Simulation summary

Crystal, Case, Method, Remark, Energy barrier of the proposed pathway from the adsorbed reactant [eV]
*MoF₆ → *MoF₅ + *F on Mo(110) predosed with fluorine to 7.1 atoms nm⁻², 1.12 nm² cell, RPBE//rev-vdW-DF2, "the layer rearranges into a higher form than its reference, and a lower one may exist; an adsorbed state may be short-lived; no saddle, as the path falls straight to the products; further bonds break past the saddle", 0.73